According to rev-vdW-DF2, gaseous Hg2I4 in the saturated vapor over solid HgI2 (layered structure, space group I41/amd, 8 formula units per primitive cell) (remark: this method missed its lab check on differences between like compounds; melting and decomposition are ignored; this functional's sublimation energies depend on the pseudopotentials) has a mole fraction at T(P_vap = 1 Torr) of 2.9e-05.
According to PBE0-D4//rev-vdW-DF2, gaseous Hf2(thd)2(OiPr)6 in the saturated vapor over solid Hf2(thd)2(OiPr)6 (molecular crystal, space group P-1, 1 formula unit per primitive cell, an ordered model of a disordered crystal) (remark: the same calculation in rev-vdW-DF2 missed its lab check on differences between like compounds; melting and decomposition are ignored; this method overstates metal-organics' vapor pressures, on average over tenfold; a very soft mode may overstate the entropy and pressure) has a mole fraction at T(P_vap = 1 Torr) of 0.92.
According to rev-vdW-DF2, gaseous Ag2(C10H19N2)2 in the saturated vapor over solid Ag2(C10H19N2)2 (C10H19N2 has SMILES CC(C)(C)N=C1CCC(C)(C)[N-]1) (molecular crystal, space group P21/c, 2 formula units per primitive cell) (remark: this method missed its lab check on differences between like compounds; melting and decomposition are ignored; this method overstates metal-organics' vapor pressures, on average over tenfold; a very soft mode may overstate the entropy and pressure; this functional's sublimation energies depend on the pseudopotentials) has a mole fraction at T(P_vap = 1 Torr) of 1.
According to r²SCAN-D4//rev-vdW-DF2, gaseous GaC8H20NO in the saturated vapor over solid Ga2(C6H14NO)2(Me)4 (C6H14NO has SMILES CC(C)N([O-])C(C)C) (molecular crystal, space group P-1, 1 formula unit per primitive cell, hypothetical packing copied from the Al analogue) (remark: the same calculation in rev-vdW-DF2 missed its lab check on differences between like compounds; melting and decomposition are ignored; this method overstates metal-organics' vapor pressures, on average over tenfold) has a mole fraction at T(P_vap = 1 Torr) of 0.0027.
According to rev-vdW-DF2, gaseous Ga2(C5H4N)2(Me)4 in the saturated vapor over solid Ga2(C5H4N)2(Me)4 (C5H4N has SMILES [c-]1ccccn1) (molecular crystal, space group C2/c, 4 formula units per primitive cell, an ordered model of a disordered crystal) (remark: this method missed its lab check on differences between like compounds; melting and decomposition are ignored; this method overstates metal-organics' vapor pressures, on average over tenfold; this functional's sublimation energies depend on the pseudopotentials) has a mole fraction at T(P_vap = 1 Torr) of 1.
According to r²SCAN-D4//rev-vdW-DF2, gaseous CdBr2 in the saturated vapor over solid CdBr2 (layered structure, space group P63mc, 2 formula units per primitive cell) (remark: the same calculation in rev-vdW-DF2 missed its lab check on differences between like compounds; melting and decomposition are ignored) has a mole fraction at T(P_vap = 1 Torr) of 0.99.
At the PBE0-D4//rev-vdW-DF2 level, gaseous Sn3(Me)6S3 in the saturated vapor over solid Sn3(Me)6S3 (molecular crystal, space group P21/c, 8 formula units per primitive cell) (remark: the same calculation in rev-vdW-DF2 missed its lab check on differences between like compounds; melting and decomposition are ignored; this method overstates metal-organics' vapor pressures, on average over tenfold) shows a mole fraction at T(P_vap = 1 Torr) of 1.
At the PBE0-D4//rev-vdW-DF2 level, gaseous Al2(C7H17N2O)2(Me)4 in the saturated vapor over solid Al2(C7H17N2O)2(Me)4 (C7H17N2O has SMILES CN(C)CC([O-])CN(C)C) (molecular crystal, space group P-1, 1 formula unit per primitive cell, hypothetical packing copied from the In analogue, an ordered model of a disordered crystal) (remark: the same calculation in rev-vdW-DF2 missed its lab check on differences between like compounds; melting and decomposition are ignored; this method overstates metal-organics' vapor pressures, on average over tenfold) shows a mole fraction at T(P_vap = 1 Torr) of 1.
At the rev-vdW-DF2 level, gaseous CeC16H36O4 in the saturated vapor over solid Ce2(OtBu)8 (molecular crystal, space group P21/c, 2 formula units per primitive cell) (remark: this method missed its lab check on differences between like compounds; melting and decomposition are ignored; this method overstates metal-organics' vapor pressures, on average over tenfold; a very soft mode may overstate the entropy and pressure; this functional's sublimation energies depend on the pseudopotentials) shows a mole fraction at T(P_vap = 1 Torr) of 1.
According to r²SCAN+rVV10//rev-vdW-DF2, gaseous GaC9H23N2 in the saturated vapor over solid Ga2(tBu)4(CH5N2)2 (CH5N2 has SMILES C[N-]N) (molecular crystal, space group P21/c, 2 formula units per primitive cell, hypothetical packing copied from the Al analogue, an ordered model of a disordered crystal) (remark: the same calculation in rev-vdW-DF2 missed its lab check on differences between like compounds; melting and decomposition are ignored) has a mole fraction at T(P_vap = 1 Torr) of 0.0038.